DFT results

CaLaFeTiO6 in Pc, no. 7 by r²SCAN+U → rms displacement at 298 K (O, a) 0.079 Å, rms displacement at 298 K (O, b) 0.082 Å, rms displacement at 298 K (O, c) 0.081 Å
Ba3Sc2MoO9 in P-3m1 by r2SCAN → rms displacement at 298 K (Ba, c) 0.079 Å, rms displacement at 298 K (Ba, perpendicular to c) 0.079 Å, rms displacement at 298 K (Sc, c) 0.061 Å, rms displacement at 298 K (Sc, perpendicular to c) 0.062 Å, rms displacement at 298 K (Mo, c) 0.053 Å, rms displacement at 298 K (Mo, perpendicular to c) 0.054 Å
Ba(OH)Br·2H2O in P4/nmm by r²SCAN+rVV10 → rms displacement at 298 K (Ba, c) 0.127 Å, rms displacement at 298 K (Ba, perpendicular to c) 0.108 Å, rms displacement at 298 K (O, c) 0.146 Å, rms displacement at 298 K (O, perpendicular to c) 0.131 Å, rms displacement at 298 K (H, c) 0.175 Å, rms displacement at 298 K (H, perpendicular to c) 0.194 Å
BiZrO4 in P-1, no. 2 by r2SCAN → rms displacement at 298 K (O, a) 0.085 Å, rms displacement at 298 K (O, b) 0.091 Å, rms displacement at 298 K (O, c) 0.090 Å
FeSO3 in R-3 by r²SCAN+U → rms displacement at 298 K (Fe, c) 0.094 Å, rms displacement at 298 K (Fe, perpendicular to c) 0.092 Å, rms displacement at 298 K (S, c) 0.088 Å, rms displacement at 298 K (S, perpendicular to c) 0.082 Å, rms displacement at 298 K (O, c) 0.105 Å, rms displacement at 298 K (O, perpendicular to c) 0.102 Å
KNa2AuO2 in Pnnm by r2SCAN → rms displacement at 298 K (K, a) 0.130 Å, rms displacement at 298 K (K, b) 0.171 Å, rms displacement at 298 K (K, c) 0.119 Å, rms displacement at 298 K (Na, a) 0.138 Å, rms displacement at 298 K (Na, b) 0.144 Å, rms displacement at 298 K (Na, c) 0.118 Å
K3NaTh2O6 in C2/c by r2SCAN → rms displacement at 298 K (Th, a) 0.071 Å, rms displacement at 298 K (Th, b) 0.072 Å, rms displacement at 298 K (Th, c) 0.085 Å, rms displacement at 298 K (O, a) 0.102 Å, rms displacement at 298 K (O, b) 0.102 Å, rms displacement at 298 K (O, c) 0.100 Å
BaVTeO6 in P-31c, no. 163 by r2SCAN → rms displacement at 298 K (Ba, c) 0.081 Å, rms displacement at 298 K (Ba, perpendicular to c) 0.108 Å, rms displacement at 298 K (V, c) 0.092 Å, rms displacement at 298 K (V, perpendicular to c) 0.073 Å, rms displacement at 298 K (Te, c) 0.084 Å, rms displacement at 298 K (Te, perpendicular to c) 0.068 Å